First-principles data

Q: What does DFT-PBE give for CaCd₃Si (#129)?
A: The DOS within ~0.4 eV of EF is 0.374 states/eV per atom.

Task: estimate the GFN1-xTB (tight binding) result for TiPtS₄ (#164) (remark: doubtful: it relaxed to a cell whose proportions differ from the given one's by over 8%).
Answer: DOS within ~0.4 eV of EF 0.603 states/eV per atom

Task: estimate the DFT-PBEsol result for Fe substituting for Co in RuCoAl2 (R-3m) (1 in 8).
Answer: DOS within ~0.4 eV of EF 0.603 states/eV per atom, spin polarization near the Fermi level -18.95 %, total spin moment per cell 2.603 Bohr magnetons and largest local spin magnetic moment μ_spin 1.768 Bohr magnetons

Q: What does DFT-PBEsol give for a substitutional manganese impurity at the titanium site in TiAu₄ (#12) (sublattice concentration 1/6)?
A: The DOS within ~0.4 eV of EF is 0.428 states/eV per atom, the spin polarization near the Fermi level is 6.49 %, the total spin moment per cell is 4.764 Bohr magnetons and the largest local spin magnetic moment μ_spin is 4.167 Bohr magnetons.